| compound | system | theory | remark | ¹⁴N isotropic hyperfine coupling constant [MHz] | dipolar hyperfine coupling T of ¹⁴N (A∥ = A_iso + 2T) [MHz] |
|---|---|---|---|---|---|
| 2H-AlN | Sc_{Al}-Li_{Al} pair, charge +1, spin 3/2, about Cs symmetry, nucleus: N with 3 Al at 1.89 to 1.92 Å and 1 Li at 2.07 Å, 3.53 Å from the atom with the most spin, mean of 2 alike | r2SCAN on HSE06 geometries | in a test radical the isotropic part was over 25% off the all-electron value | 12.8 | 10.6 |